Simulation summary

When the trigonal LBGO(11-20) surface in P31 is calculated with r²SCAN, the surface formation energy is 0.81 J/m².
When the (015) facet of orthorhombic Pd3Ag4 intermetallic in Immm is calculated with r²SCAN, the surface formation energy is 1.28 J/m².
When the (10-17) facet of rhombohedral ZnInAlO4 (zinc indium aluminum oxide) in R3m is calculated with r²SCAN (remark: may be polar), the surface formation energy is 1.67 J/m².
When the (011) facet of monoclinic CoNi3Si4 (cobalt nickel silicide) in P21/m (treated as non-magnetic) is calculated with r²SCAN, the surface formation energy is 2.06 J/m².
We ran r²SCAN on the (011) surface of MgSnO3 in Cmcm and found that its surface formation energy is 1.08 J/m².
When the (103) facet of orthorhombic TaV3C (tantalum vanadium carbide) in Pnma is calculated with r²SCAN, the surface formation energy is 3.08 J/m².
We ran r²SCAN on the (001) facet of orthorhombic CaZn2Ga intermetallic in Amm2 and found that its surface formation energy is 0.84 J/m².
When the (31-1) facet of monoclinic Ca2Mn3O8 (calcium manganese oxide) in C2/m is calculated with r2SCAN+U, the surface formation energy is 1.02 J/m².
When the (211) facet of tetragonal WCr2 intermetallic in I4/mmm (treated as non-magnetic) is calculated with r²SCAN, the surface formation energy is 3.77 J/m².
We ran r²SCAN on the (011) surface of Ba3SrSb2O9 in P-1 (remark: perhaps lowered by a distortion) and found that its surface formation energy is 1.03 J/m².
When the (110) facet of tetragonal Zr4AuIn3 intermetallic in P4/mmm is calculated with r²SCAN, the surface formation energy is 1.39 J/m².
When the (211) surface of Hf3Al2N in P4132 is calculated with r²SCAN, the surface formation energy is 2.06 J/m².
When the chalcopyrite magnesium germanium diarsenide(001) surface is calculated with r²SCAN, the surface formation energy is 0.81 J/m².
We ran r2SCAN+rVV10 on the (001) facet of tetragonal TlNdTe4 (thallium neodymium telluride) in P4/nbm (remark: may be polar) and found that its surface formation energy is 0.45 J/m².
When the cubic ordered CdTe0.25Se0.75(100) surface in P-43m is calculated with r2SCAN+rVV10, the surface formation energy is 0.52 J/m².
We ran GGA-PBEsol on the (11-21) facet of hexagonal TiCrAs (titanium chromium arsenide) in P-62m (treated as non-magnetic) and found that its surface formation energy is 2.03 J/m².
When the (113) facet of orthorhombic Cu2MoO4 (copper molybdenum oxide) in Fddd is calculated with r2SCAN+U (remark: perhaps lowered by a distortion), the surface formation energy is 0.23 J/m².
We ran r²SCAN on the monoclinic ZrSi2O6(11-1) surface in C2/c and found that its surface formation energy is 1.00 J/m².
We ran r2SCAN+rVV10 on the monoclinic CdIn4Sb4S(010) surface in Cm and found that its surface formation energy is 0.54 J/m².
When the (331) facet of cubic PdPt6Cu intermetallic in Fm-3m is calculated with r²SCAN, the surface formation energy is 1.93 J/m².
We ran r²SCAN on the (11-20) facet of trigonal Cr5Si (chromium silicide) in P-3m1 and found that its surface formation energy is 2.32 J/m².
When the (2-10) facet of trigonal Sr24Hf5WO36 (strontium hafnium tungsten oxide) in P-3 is calculated with r²SCAN, the surface formation energy is 0.85 J/m².
We ran r²SCAN on the (311) facet of monoclinic Y5Ru2 intermetallic in C2/c and found that its surface formation energy is 1.16 J/m².